{"formula": "Bi3SeS3", "sg": "P21/m, monoclinic", "case": "(001) facet, top layer SeS, then 2 Bi", "xc": "r²SCAN+rVV10", "outer atoms move out from slab middle (S) [Å]": -0.31, "outer atoms move out from slab middle (Se) [Å]": -0.29}